{"compound": "cubic GaAs", "system": "Te-Zn pair (Te_As–Zn_Ga), charge 0, atom: As with 1 Zn at 2.41 Å and 3 Ga at 2.43 Å, 2.4 Å from the defect", "method": "DFT-r2SCAN", "ground-state q_Bader(As) [e]": -0.68, "Bader charge difference Δq of As (defective minus pristine crystal) [e]": -0.01}
{"compound": "clean In₀.₅Ga₀.₅As(110) slab", "system": "surface As atom (bonded to 2 In, and to O of the adsorbate; 0.2 Å above the adsorbate-free surface's top heavy atom) beside adsorbed atomic O, surface coverage 0.69 nm⁻²", "method": "r2SCAN on r2SCAN+rVV10 geometries", "remark": "the alloy is an ordered stand-in; a bond of the surface opens", "ground-state partial charge on As from Bader analysis [e]": 0.24, "Bader charge on As in the core-hole state, including the charge of the hole [e]": 0.16}